First-principles data

At the N12 level, the neutral Ti_In defect in tetragonal MgTiPdIn (P4mm) (calculated in a cell of 32 atoms) shows a density of states within about 0.4 eV of the Fermi level of 0.863 states/eV per atom.
At the r2SCAN+rVV10 level, the Cr_V defect (6-fold site) in trigonal ordered MoVS0.5Te3.5 (P3m1) (1 out of 6) shows a density of states within about 0.4 eV of the Fermi level of 0.374 states/eV per atom, a spin polarisation near the Fermi level of 42.45 %, a net spin moment of the cell of 7.063 μB and a largest spin moment on one atom of 2.872 μB.
At the hybrid DFT (HSE06) level, cubic Ta3Ag (Pm-3n) shows a density of states within about 0.4 eV of the Fermi level of 1.028 states/eV per atom.
At the optB88-vdW level, a neutral S interstitial in Pt2SSe3 (P3m1) (24-atom cell) (remark: doubtful: the average over energy may be far from the value at the Fermi level itself, and can even change the other way) shows a density of states within about 0.4 eV of the Fermi level of 0.193 states/eV per atom.
At the DFT-PBEsol level, Au3Cu (Cmmm) shows a density of states within about 0.4 eV of the Fermi level of 0.281 states/eV per atom.
According to DFT (r2SCAN), the Si_C defect in monoclinic HfNb3CN2 (C2) (1 out of 5) has a density of states within about 0.4 eV of the Fermi level of 0.396 states/eV per atom.
According to DFT (LDA), trigonal Ga2AlN2P (P3m1) has a density of states within about 0.4 eV of the Fermi level of 0.088 states/eV per atom.
At the DFT-PBEsol level, a neutral Al-on-Pt antisite in Y4PtAl3 (Pmm2) (32-atom cell) shows a density of states within about 0.4 eV of the Fermi level of 0.879 states/eV per atom.
According to DFT-PBEsol, the Si_As defect in tetragonal UAsSb (P4/nmm) (1 out of 8) has a density of states within about 0.4 eV of the Fermi level of 1.943 states/eV per atom, a spin polarisation near the Fermi level of 3.43 %, a net spin moment of the cell of 0.734 μB and a largest spin moment on one atom of 1.612 μB.
At the hybrid DFT (HSE06) level, Ni substituting for Pd in TiPdTe4 (P-3m1) (1 in 4) shows a density of states within about 0.4 eV of the Fermi level of 0.440 states/eV per atom.
At the HISS level, Au4SnGeSb2 (Imma) shows a density of states within about 0.4 eV of the Fermi level of 0.366 states/eV per atom.
At the DFT-PBEsol level, the Zn_Ga defect (9-fold site) in tetragonal MnGa5 (I4/mcm) (1 out of 20) shows a density of states within about 0.4 eV of the Fermi level of 0.623 states/eV per atom, a spin polarisation near the Fermi level of -15.85 %, a net spin moment of the cell of 5.901 μB and a largest spin moment on one atom of 1.552 μB.
At the r2SCAN+rVV10 level, trigonal Mo2Zn9Al3 (P-3m1) shows a density of states within about 0.4 eV of the Fermi level of 0.258 states/eV per atom.
According to DFT-PBEsol, TaFe4Cd (F-43m) has a density of states within about 0.4 eV of the Fermi level of 0.802 states/eV per atom, a spin polarisation near the Fermi level of -6.88 % and a largest spin moment on one atom of 1.659 μB.
According to r2SCAN+SOC, the C_S defect in Th3P4-type La3S4 (1 out of 16) (remark: doubtful: the average over energy may be far from the value at the Fermi level itself, and can even change the other way) has a density of states within about 0.4 eV of the Fermi level of 0.555 states/eV per atom.
At the hybrid DFT (HSE06) level, rhombohedral SrY2Al9 (R-3m) shows a density of states within about 0.4 eV of the Fermi level of 0.361 states/eV per atom.